Computed values

BaCdIn3 (space group I4mm) by PBEsol (remark: doubtful) => resistivity times mean free path, ρλ (along c) 26.73 10⁻¹⁶ Ω m²
Ba4SrO5 (space group I4/m), +2.25% shear strain between [110] and [001] by PBEsol => static dielectric constant 90.2